DFT results

hybrid DFT (HSE06) run on CdAg5 (space group F-43m) finished: computed bandgap energy = 0.0 eV
DFT-LDA run on In5N2PAs2 (space group Cm, #8) finished: computed bandgap energy = 0.0 eV
rVV10 run on SiF4 (space group I-43m, #217) finished: computed direct band gap = 8.107 eV
DFT-LDA run on β-RbSiH3 finished: shear sound speed (polycrystalline) = 1.911 km s⁻¹, Debye temperature derived from elastic moduli = 252.3 K
PBE0+SOC run on ZnSnO3 (space group Amm2, #38) finished: min. optical phonon freq. at Γ (imag. as negative) = 48.79 cm^-1
DFT (PBEsol) run on Cr2Ir5Au (space group I4/mmm, #139) finished: mixing enthalpy with respect to Pm-3m CrIr3 and Pm-3m CrAu3 = 158.0 meV per atom, Hill-averaged Poisson ratio = 0.250, vL (polycrystal) = 5.428 km s⁻¹, shear sound speed (polycrystalline) = 3.135 km s⁻¹, Debye temperature derived from elastic moduli = 431.5 K
PET-MAD-S 1.6 (machine-learned potential) run on CuCdGaSe3 (space group Cm, #8) finished: highest zone-center phonon frequency of the computed cell = 252.1 cm^-1
DFT (r2SCAN) run on LiSeO3F (space group C2/m, #12) finished: me* = 0.81 m₀
PET-MAD-S 1.6 (machine-learned potential) run on K2SCl6 (space group C2/m, #12) finished: shear modulus (VRH average) = 10.97 GPa, Young's modulus (Voigt–Reuss–Hill average) = 27.16 GPa, Hill-averaged Poisson ratio = 0.238, vL (polycrystal) = 3.697 km s⁻¹, shear sound speed (polycrystalline) = 2.167 km s⁻¹, Debye temperature derived from elastic moduli = 243.0 K
DFT (PBEsol) run on Al3GaSnSb2Te (space group Cm, #8) finished: hole effective mass (harmonic mean over directions) = 0.161 m₀, highest zone-center phonon frequency of the computed cell = 327.5 cm^-1, mixing enthalpy with respect to I-42m Ga4SnSb2Te and I-42m Al4SnSb2Te = 1.031 meV per atom
HSE06+BSE run on MnSiO3 (space group R-3), +0.8% biaxial strain in the (0001) plane finished: exciton binding energy (lowest direct state) = 1.139 eV, energy of the first bright exciton = 4.087 eV, 589 nm refractive index with excitonic contributions included = 1.880 [experiment: unstrained MnSiO3 (rhodonite, P-1): refractive index = 1.733 (at 589 nm)]
DFT (r2SCAN) run on MgPtCuTl (space group F-43m, #216) finished: mass per unit volume = 11.99 g/cm3, nearest-neighbor distance averaged over all atoms = 2.799 angstrom, unit-cell parameter a = 6.464 angstrom, average nearest-neighbor distance at the 8-coordinate Tl site = 2.799 angstrom